First-principles data

crystal & system & theory & remark & result \\
\hline
a free-standing (001) film of 6 cation layers cut from monoclinic (P21/c) Hf0.5Zr0.5O2 & Hf and Zr in alternate planes, with 1 × (O added as a peroxide) on each face per 27 Å² cell & r2SCAN+rVV10 & not checked against measurements & change from the bulk in the spacing between cation layers 1 and 2 (counted from the face with the higher vacuum level) 0.9 %; change from the bulk in the spacing between cation layers 2 and 3 (counted from the face with the higher vacuum level) 0.9 %; change from the bulk in the spacing between cation layers 3 and 4 (counted from the face with the higher vacuum level) 1.0 %; change from the bulk in the spacing between cation layers 4 and 5 (counted from the face with the higher vacuum level) 1.3 %; change from the bulk in the spacing between cation layers 5 and 6 (counted from the face with the higher vacuum level) 0.9 % \\
a free-standing (111) film of 5 cation layers cut from polar orthorhombic (Pca21) HfO2 & polar axis c, with 1 × (O replaced by 2 Cl) on each face per 45 Å² cell & r2SCAN+rVV10 & not checked against measurements & change from the bulk in the spacing between cation layers 1 and 2 (counted from the polarization's positive face) 1.2 %; change from the bulk in the spacing between cation layers 2 and 3 (counted from the polarization's positive face) 1.0 %; change from the bulk in the spacing between cation layers 3 and 4 (counted from the polarization's positive face) 1.3 %; change from the bulk in the spacing between cation layers 4 and 5 (counted from the polarization's positive face) 1.9 % \\
free-standing (100) slab of monoclinic (P21/c) ZrO$_{2}$ with 6 cation layers & with 1 × (O replaced by 2 F) on each face per 28 Å² cell & r2SCAN+rVV10 & not checked against measurements & change from the bulk in the spacing between cation layers 1 and 2 (counted from the surface, mean of both faces) 0.9 %; change from the bulk in the spacing between cation layers 2 and 3 (counted from the surface, mean of both faces) 0.1 %; change from the bulk in the spacing between cation layers 3 and 4 (counted from the surface, mean of both faces) -0.2 % \\